| Compound | Symmetry | Case | Theory | Remark | Result |
|---|---|---|---|---|---|
| Sn2GeSi | I-42d | (110) surface, 6.4 Å film, hydrogen-capped | MS1 | - | electron affinity 3.30 eV |
| Ag$_{9}$Ga$_{2}$Sn$_{16}$ | Cm | close pair | DFT-r2SCAN | - | density of states within about 0.4 eV of the Fermi level 0.377 states/eV per atom |
| ZrSe$_{2}$I$_{2}$ | C2/m | 2D slab, 1 layer | PET-MAD-S 1.6+D3(BJ) (machine-learned potential) | - | formation energy -1.12 eV/atom |
| In$_{2}$AlF$_{6}$ | C2/m | - | DFT (LDA) | - | density of states within about 0.2 eV of the Fermi level 0.060 states/eV per atom |
| Ta$_{3}$Mo(100) surface | I4/mmm | 6.9 Å film | r2SCAN+SOC | - | work function 4.80 eV |
| K2SiAs2 | Ibam | Se substituting for As, 1 in 12 | PET-OMat-S (machine-learned potential) | - | substitution energy -0.53 eV |
| vanadium diselenide | Cmcm | - | PBEsol+DMFT | - | calculated band gap 0.00 eV |
| Ni6Sb | P4/mmm | - | DFT-r2SCAN | - | lattice constant a 3.494 Å; lattice constant c 7.236 Å |
| Rb$_{2}$TiBr$_{4}$Cl$_{2}$ | I4/mmm | - | DFT-HSE06 | - | energy of mixing from Rb2TiBr6 and Rb2TiCl6 in the Fm-3m structure 1.337 meV/atom |
| Sn$_{4}$CdHgSe$_{2}$Te$_{4}$ | C2 | - | HSE03 | doubtful: it relaxed to a cell whose proportions differ from the given one's by over 8% | volume 30.8 Å³/atom |
| Sr$_{3}$MgAl$_{8}$ | R3m | neutral strontium antisite on the magnesium site, 48-atom cell, from the pure elements | DFT (LDA) | doubtful: it includes the strain energy of another functional's geometry | formation energy -1.31 eV |
| LuAuAl | P31m | neutral aluminum self-interstitial, 27-atom cell | HSE12s | - | density of states within about 0.4 eV of the Fermi level 0.271 states/eV per atom |
| MgSnBi2 | I-42d | - | DFT-PBEsol | - | calculated band gap 0.00 eV |
| Ca$_{6}$SeTe$_{5}$ | C2/m | - | PET-OMat-S (machine-learned potential) | - | volume 31.7 Å³/atom |
| Ba$_{2}$TiSe$_{4}$ | I4/mmm | - | PET-OMat-S (machine-learned potential) | - | bulk modulus 46 GPa |
| Li$_{2}$LaAlO$_{4}$ | I$\bar{4}$2m | substitutional magnesium impurity at the lithium site, 1 in 8 | DFT-r2SCAN | - | substitution energy 2.30 eV |
| SrGeV$_{2}$O$_{8}$(100) surface | C2/m | 8.4 Å film | DFT-HSE06 | - | electron affinity 4.97 eV |
| Pt$_{2}$NiAg(11$\bar{2}$0) surface | R$\bar{3}$m | 6.8 Å film | DFT-HSE06 | - | magnetic moment 0.49 μB/atom |
| MgRhSi$_{2}$(010) surface | Cmcm | 17.9 Å film | DFT-r2SCAN | - | density of states within about 0.2 eV of the Fermi level 0.226 states/eV per atom |
| Co4Pt5Ni4 | I4/m | - | MACE-MPA-0 (machine-learned potential) | - | elastic constant C44 123.3 GPa; Poisson's ratio (Hill average) 0.324; longitudinal speed of sound in a polycrystal 4.920 km/s; transverse speed of sound in a polycrystal 2.513 km/s; elastic Debye temperature 356.1 K |
| CuBS$_{2}$ | I$\bar{4}$2d | substitutional carbon impurity at the boron site, 1 in 10 | DFT-r2SCAN | - | net spin moment of the cell 1 μB; largest spin moment on one atom 0.204 μB |
| AgAsO$_{3}$(110) surface | C2/m | 8.2 Å film | DFT-HSE06 | - | ionization potential 6.84 eV |
| Ti3Pt | Pm-3n | Cd substituting for Ti, 1 in 24 | DFT-HSE06 | - | density of states within about 0.4 eV of the Fermi level 0.741 states/eV per atom |
| SrLaPt$_{2}$P$_{2}$ | P6$_{3}$/mmc | neutral oxygen interstitial, 36-atom cell, from the pure elements | MACE-MPA-0 (machine-learned potential) | - | formation energy -2.52 eV |